(101)-oriented alpha-cristobalite SiO2 with 4.9 Q3 Si-OH surface sites per nm², band of the Hf-N stretch of N bonded to two C and Hf (mixed with the skeletal bend at N bonded to two C and Hf; the lower in wavenumber of 2 such; one mode per cell) at the reacting site before the step O-Hf(C5H5)(NMe2)2* → O-HfH(C5H5)(NMe2)* + MeN=CH2 (earlier: HfCp(NMe2)3 binds at O-H and loses NMe2 as HNMe2), lateral cell size 1.6 nm²; rev-vdW-DF2 (remark: such values missed their lab check in r2SCAN+rVV10); harmonic vibrational frequency: 479 1/cm
OH-saturated 4H-SiC(0001), each outermost Si carrying one OH, ordered monolayer of the aminosilane C14H16F17NSi (O-H* + R-SiMe2(NMe2) → O-SiMe2R* + HNMe2, R = 1H,1H,2H,2H-perfluorodecyl), 2.44 molecules/nm², 1 per cell; rev-vdW-DF2 (remark: on the hexagonally stacked one of this polytype's two terraces); number of gauche dihedrals in the tail chains: 0 per cell; average number of bonds to the surface: 1 per molecule; length of the bond between the molecule's silicon atom and the surface oxygen atom: 1.68 Å
GaAlAs2 (P-4m2) containing 1.4×10²¹ Mg atoms/cm³ in place of 12.5% of the Al atoms, ordered alloy, periodically repeated neutral dopants, lattice constants fixed at the undoped r2SCAN values, no SOC; LAK on r2SCAN geometries (remark: the same calculation in HSE06 missed its lab check); calculated change in the gap between the host-like VBM and CBM on doping: -0.047 eV
(0001) face of beta-Si3N4 bearing 6.0 fluorine atoms and 6.0 NH groups per square nanometer, etch step (*N)2(*NH)SiF + COF2(g) → (*N)2SiF2 + *NH(COF) (COF2 breaking the Si-N back bond (to *NH)), periodic slab with a lateral area of 1.50 nm²; RPBE//r2SCAN+rVV10 (remark: not checked against measurements); adsorption energy E_ads before reaction (negative = exothermic): 0.15 eV; relative energy of the product (separated reactants = 0): 2.93 eV; reaction energy from separated reactants to product at the most favorable site found: 1.97 eV
amorphous In-Ga oxide (In:Ga = 3:1), 10 O atoms (those within 4 Å of the defect) at interstitial H (charge -1; as H on metal; nearest metals In at 2.0 Å, In at 2.1 Å, In at 2.1 Å, In at 2.4 Å and In at 4.0 Å); r2SCAN meta-GGA (remark: not checked against measurements; a learned potential made the glass; usually not the lowest form at this charge; without the cell's charged background, about 0.2 eV higher per unit of positive charge); average initial-state O 1s core-level binding energy shift relative to the same atoms in the defect-free structure: -0.16 eV
amorphous oxide with a metal composition of In:Ga:Zn = 4:1:1, random O atom, no defects; LAK with a full core hole on r2SCAN geometries (remark: such values missed their lab check; a learned potential made the glass); centroid of the O K-edge X-ray absorption spectrum between 528 and 548 eV, broadened by 1 eV, aligned to the experimental peak of ZnO and averaged over 56 sites: 538.30 eV; centroid energy E_c of the O K-edge X-ray absorption spectrum (integration window 528–548 eV, 1 eV broadening, measured ZnO peak as energy calibrant, smallest value for 56 sites): 537.65 eV; highest O K-edge XAS centroid among 56 sites (528–548 eV window, 1 eV broadening, aligned to the experimental peak of ZnO): 538.94 eV; dispersion (1 s.d.) of oxygen K-edge X-ray absorption centroids across 56 sites: 0.29 eV; centroid of the O K-edge X-ray absorption spectrum from 528 to 548 eV, broadened by 1 eV, aligned to the experimental peak of ZnO and averaged over the 9 O sites coordinated by 2 In and 1 Ga: 538.34 eV
surface reaction AlCl2I* → AlCl2* + I* over η2-CuAl(001) (Al/Cu termination, b < c < a setting); RPBE//rev-vdW-DF2; activation energy from the adsorbed reactant: 0.34 eV; apparent activation energy relative to the gas-phase reactant: -1.05 eV
amorphous Ga-Zn oxide (Ga:Zn = 1:2), O atom (bonded to 2 Ga and 1 Zn at 1.89 to 1.97 Å), defect-free, quenched sample 5; r2SCAN with semicore states (remark: such values missed their lab check; a learned potential made the glass); ¹⁷O NMR quadrupolar coupling parameter C_Q: 4.19 MHz
amorphous oxide with a metal composition of In:Ga:Zn = 3:1:1, In atom (bonded to 5 O and 1 H; to 5 O without the defect; 1.98 Å from the defect) at interstitial H (charge -1; as H on metal; nearest metals Zn at 1.6 Å, In at 2.0 Å, In at 2.7 Å, Ga at 3.1 Å and In at 3.4 Å); r2SCAN meta-GGA (remark: such values missed their lab check, which had only other elements; a learned potential made the glass; usually not the lowest form at this charge); ¹¹⁵In quadrupole coupling C_Q (eQV_zz/h): -180 MHz; EFG asymmetry parameter η: 0.89
GaN, O(N)-Vac(Ga), spin magnetic moments of 1 and 2 μB in charge states +1 and 0, respectively; r2SCAN meta-GGA (remark: the spin is unsure; may be a broken-symmetry spin state; such energies were too low in their lab check); E_em for electron capture at q = +1 (vertical, if radiative): 1.78 eV; E_abs for hole photoemission to the valence band from q = +1 (vertical): 0.59 eV
oxidative attack of aqueous H2O2, together with NH3, on the Si–Ge bond of the SiGe model cluster SiH3-GeH3, cluster + 3 explicit waters, 1 mol dm⁻³ etchant as a preassociated complex, competing non-lowest path, multistep oxidation; PBE0-D3(BJ)/SMD//B3LYP-D4 (remark: this method missed its lab check; the vibrations don't confirm a saddle; ωB97M-V's barriers for Ge and SiGe are far above those from measured etch rates); ΔG‡ at 25 °C (maximum rise in G from the reactants or any prior minimum): 94.0 kJ/mol
MoP in P-6m2, (10-10) surface, WC-type structure, 16.8 Å slab, relaxed in the 1×1 cell, cut between atomic planes 1.87 Å apart, with P outermost on one side and Mo on the other, on the side cut with P outermost, for the outermost P atom; r2SCAN meta-GGA (remark: r2SCAN probably overstates the clean faces' magnetism); outward displacement from the ideal bulk position: 0.05 Å; in-plane displacement from the bulk position: 0.00 Å; Bader effective charge Q: -0.62 e; d_min(P-Mo): 2.497 Å; local magnetic moment: 0.00 Bohr magnetons
OH- and H-passivated Si(100)-2×1 (one of each per dimer, OH lining one side of the row and H the other), N atom (in C6H19AlN3; bonded to 2 C and Al) of reacted Al(NMe2)3 (turned into C6H19AlN3 (with H from the slab, on O)), adsorbed at an areal density of 0.85/nm²; r2SCAN ΔSCF on r2SCAN+rVV10 geometries (remark: its lab check passed, but had no case like this; the surface is metastable, as it has a lower form; other products may be lower); N 1s binding energy (referenced to the vacuum level of the adsorbate-free surface, calibrated to one measured line): 402.53 eV
rutile GeO2, point defect K(i), chemical potentials referenced to the elemental phases; HSE06 hybrid DFT (remark: a lower state may be missing; not checked against measurements); defect formation energy at mid-gap: 6.56 eV; stable charge state q at midgap E_F: 1 e; energy of formation for net charge +1 with the electron chemical potential at the VBM: 4.67 eV
Ge4Se3S in P-1, Ru on Ge's site, an ordered alloy, on the 2i site with 1 S + 2 Se neighbours at a mean 2.53 Å, with the pure elements as reservoirs; rev-vdW-DF2 with HSE06 band edges (remark: not checked against measurements); defect formation energy at mid-gap: 1.09 eV; stable charge state q at midgap E_F: 0.00 e
anion-doped polar o-HfO2 with 1.56% of the anion sites occupied by C and 1.56% of the O sites vacant as charge compensation, σ = 0, Hf32CO62 cell, uniform +P → tetragonal → −P switching; r2SCAN+rVV10 (remark: not checked against measurements); polarisation switching barrier: 50.2 meV per formula unit; energy of the switched state referenced to the as-built state, dopants staying on the same sites: 0.0 meV per formula unit; P_s along c (ΔP/2): 47.9 μC/cm²
amorphous In-Ga oxide (In:Ga = 1:1), In atom (bonded to 5 O; 3.36 Å from the defect) at an O vacancy with one H 4.3 Å away (charge -1; as H on metal; the missing O was bonded to 1 In and 2 Ga; the metals nearest to the vacant site are Ga at 1.6 Å, Ga at 1.7 Å, In at 1.8 Å, Ga at 2.7 Å and Ga at 4.2 Å); HSE06 on r2SCAN geometries (remark: such values missed their lab check, which had only other elements; a learned potential made the glass; metals trap two of the electrons, and in HSE06 such forms are almost never as stable as charge +1); ¹¹⁵In quadrupole coupling C_Q (eQV_zz/h): -238 MHz
N_O near the a-HfO2/a-InGa3Zn2O8 interface, distance from interface 1 into the amorphous InGa3Zn2O8: 2.3 Å; HSE06 hybrid DFT (remark: one site in one model; a metastable level; the glass itself may hold the carrier; includes a wider rearrangement of the stack; its depth differs with its charge; this method missed its lab check); E_t − E_v (+4/+3), a-InGa3Zn2O8: 2.37 eV
ordered Hf0.5Zr0.5O2 in Pc, monoclinic, Sc(Hf)-Vac(O), at an O site coordinated by 2 Hf and 1 Zr (mean distance 2.11 Å), magnetic moment 1 μB in charge state +2 and 0 μB in charge state +1; r2SCAN meta-GGA (remark: one charge would lose its carrier to a band; such values missed their lab check); accepting-mode phonon energy ħΩ for charge state +2, along the +2/+1 configuration coordinate: 27 meV; Franck–Condon energy E_FC in final charge state +1, from the ground-state geometry of initial charge state +2: 1.07 eV; electron–phonon coupling strength (Huang–Rhys factor) in charge state +1, from the geometry of charge state +2: 26; accepting-mode phonon energy ħΩ for charge state +1, along the +2/+1 configuration coordinate: 35 meV; emission FWHM at 0 K for electron capture in charge state +2: 0.56 eV
flat-held layered hexagonal Al0.75Sc0.25N containing P substituents on 4.17% of anion sites, cell and ions relaxed to zero stress, single Al36Sc12P2N46 SQS cell; DFT (PBEsol) (remark: not checked against measurements); lattice constant a: 3.426 Å; c lattice parameter: 4.323 Å
N vacancy near the interface of SiO2 on the polar faces of GaN, 3.9 Å into the GaN from interface 1, the Ga face, (0001), of GaN against SiO2, total charge +1, reaction: the N vacancy + H2 → 2 H on its cations; HISS (remark: one path at one site in one model; the H2 is bound to the site; the products have a lower arrangement; not checked against measurements); activation energy for the reverse reaction, E_a,r: 2.22 eV; reaction energy: -2.10 eV
amorphous Al2O3 on single-layer MoS2, S atom (bonded to 3 Mo at 2.38 to 2.39 Å; 3.1 Å from the defect's centre; 1.6 Å into the monolayer MoS2 from the interface) at S on O's site (charge 0; 1.0 Å into the amorphous Al2O3 from the interface) in a stack; r2SCAN ΔSCF on HSE06+D3(BJ) geometries (remark: atoms' shifts narrowly missed their lab check; one small model of the interface); S 2p CLS vs. the same atom with the defect absent: -0.09 eV
the reaction MoBr4* → MoBr3* + Br* on Si-terminated Mo3Si(110) precovered with 5.9 I per nm², 1.35 nm² cell; RPBE//rev-vdW-DF2 (remark: the clean surface was searched harder than the layer; it binds differently on the clean surface); coverage-induced shift of the transition-state energy from its clean-surface value, both relative to the gas phase: 2.97 eV
self-trapped holes (a peroxide at charge +2) in amorphous In-Ga-Zn oxide (In:Ga:Zn = 2:3:1); HSE06 hybrid DFT (remark: a learned potential made the glass; not checked against measurements, and a related check on crystals missed); s.d. of the (+2/0) transition energy level across sites at the valence band maximum (VBM): 0.25 eV; standard deviation among valence-band-edge sites of the +2/0 charge-state transition level referenced to the valence band maximum: 0.19 eV